DFT results

Formula	Space group	Functional	Remark	ΔE vs. Ima2 order [meV atom⁻¹]
PbFeGe	Pbcm, orthorhombic	MS-PBEl	doubtful: it includes the strain energy of another functional's geometry	-67.86